Simulation summary

PET-OMat-S (machine-learned potential) run on Ag2SiSe3 [P21/c], (010) surface, 6.9 Å film finished: surface energy per unit area = 0.15 J/m^2
r²SCAN run on LaPt4Ge12 [Im-3], neutral Ge-on-Pt antisite, 34-atom cell, from the pure elements finished: defect formation enthalpy ΔHf = 1.68 eV
SevenNet-l3i5+D3(BJ) (machine-learned potential) run on SnP2O6F2 [P-3] finished: wavenumber of the lowest-lying optical phonon at the Brillouin zone centre (negative if imaginary) = 109.8 1/cm
r²SCAN run on ordered Cs1.5Rb0.5TeCl4Br2 [P-4m2] finished: ΔHf = -1.46 eV/atom
r2SCAN+D3(BJ) run on YCu2BiO2Se2 [P4mm], S atom occupying a Se lattice site (SSe) (site 1 of 2), 1 out of 8 finished: substitution energy = -0.31 eV
HSE run on MgMnF4 [C2/c], (001) surface, 7.3 Å film finished: IP = 7.81 eV
r²SCAN run on (001)-oriented tetragonal CsO2 surface, film thickness 10.7 Å finished: surface energy per unit area = 0.14 J/m^2
HSE run on AgCd3PS6 [Cc], neutral Ag on the P site (AgP), 44-atom simulation cell, with respect to the elemental phases (remark: doubtful: it includes the strain energy of another functional's geometry) finished: defect formation enthalpy ΔHf = 4.02 eV
SevenNet-0 (machine-learned potential) run on YCo2P2 [P4/nmm] (remark: without LO-TO splitting) finished: ω_max(Γ) = 382 1/cm
rVV10 run on ordered PtS0.75Se0.75Te0.5 [P1], Ga atom occupying a Pt lattice site (GaPt) (next to 5 S and 1 Se), 1 out of 8 finished: substitution energy = -0.59 eV
HISS run on (001)-oriented Zr5Te4 surface [I4/m], film thickness 7.6 Å finished: density of states N(E) averaged over approximately EF ± 0.2 eV = 0.648 states/eV per atom
r²SCAN run on Ir7Al [Immm] finished: lattice constant a = 5.421 Å, lattice parameter b = 5.428 Å, lattice parameter c = 7.666 Å, ρ = 20.20 g/cm³, average nearest-neighbor distance = 2.711 Å, Al–neighbour distance averaged over the 12 closest atoms = 2.712 Å
PET-OMat-S (machine-learned potential) run on Sr5Ca3Ni4 [P1] finished: bulk modulus K = 17 GPa
r²SCAN run on AuHgS [C2/m] finished: effective mass of electrons = 0.23 m₀
HSE run on Au6Cu5In, slab cut parallel to the (001) plane, ≈13-Å-thick layer, film plane {110} in the underlying cubic frame, outermost Au exchanged for Ag finished: calculated E_gap = 0.00 eV
r²SCAN run on Ca3PBr2Cl [P4/mmm] finished: polycrystalline transverse sound velocity = 3.078 km/s, Debye temperature (elastic) = 333.8 K
BEEF-vdW run on La3PAs2 [Immm], (100) surface, 8.6 Å film finished: CBM depth below vacuum = 3.36 eV
HSE12s run on ZrNi8Zn3 [P3m1] finished: density of states N(E) averaged over approximately EF ± 0.4 eV = 0.549 states/eV per atom
r²SCAN run on In3GaP4 [R3m], Pb substituting for In (site 2 of 6), 1 in 18 (remark: doubtful) finished: M_tot per cell = 0.262 μ_B, max. atomic spin moment ms = 0.042 μ_B
MS-PBEl run on ordered Hf0.5Ti0.5Se2 [P-3m1] finished: calculated gap between the highest occupied and lowest unoccupied levels = 0.085 eV
optB88-vdW run on Ag2GeS2Te [Imm2], (100) surface, 8.3 Å film finished: CBM depth below vacuum = 4.41 eV
GGA-PBEsol run on Cr4SnSe8 [R-3m], neutral Cr-site vacancy (VCr) (site 1 of 2), supercell size: 26 atoms finished: average outward breathing displacement of the defect's nearest neighbours = -0.059 Å, maximum atomic displacement in the host lattice = 0.362 Å
PET-OMat-S (machine-learned potential) run on SrLa3Zn2 [P4/mmm] finished: ΔHf = -0.17 eV/atom
r²SCAN run on Sc2AlN3 [C2/m] finished: hole conductivity effective mass (directional harmonic mean) = 0.434 m₀, Hill shear modulus = 158.8 GPa, Young's modulus (Voigt–Reuss–Hill average) = 385.8 GPa, Poisson's ratio from the Hill-averaged bulk and shear moduli = 0.215, vL (polycrystal) = 10.15 km/s, polycrystalline transverse sound velocity = 6.119 km/s
r²SCAN run on ordered Sn0.5Si0.125Ge0.375 [Pm], neutral Sn-site vacancy (VSn) (site 8 of 8), supercell size: 32 atoms finished: calculated gap between the highest occupied and lowest unoccupied levels = 0.000 eV
r²SCAN run on (110)-oriented Cu3BiS4 surface [Pmn21], film thickness 9.9 Å finished: surface energy per unit area = 0.29 J/m^2
HSE run on Sc2SbSe [R-3m], (11-20) surface, 9.9 Å film (remark: doubtful: it includes the strain energy of another functional's geometry) finished: surface energy per unit area = 0.89 J/m^2
r²SCAN run on Ti2RuCoSi2 [Pmn21] finished: ΔHf = -0.80 eV/atom
PBEsol+D3 run on ZnSe, Ag atom occupying a Zn lattice site (AgZn), 1 out of 16 (remark: doubtful: it includes the strain energy of another functional's geometry) finished: substitution energy = 1.84 eV
HSE run on ordered Si0.5Ge0.5O2 [C2] finished: calculated E_gap = 6.26 eV
GGA-PBEsol run on (10-10)-oriented PdGaO2 surface [R-3m], film thickness 8.4 Å finished: density of states N(E) averaged over approximately EF ± 0.2 eV = 0.487 states/eV per atom
r²SCAN run on (11-20)-oriented ordered Mg0.25Cd0.5Hg0.25Te surface [R3m], film thickness 6.9 Å finished: surface energy per unit area = 0.29 J/m^2